Simulation summary

Formula, Symmetry, System, Functional, Density of electronic states g(E) within roughly 0.4 eV on either side of the Fermi level [states/eV per atom]
Si4GeC3, "P-43m, no. 215", "aluminum at the silicon position (Al_Si), 1 out of 16", rSCAN, 0.170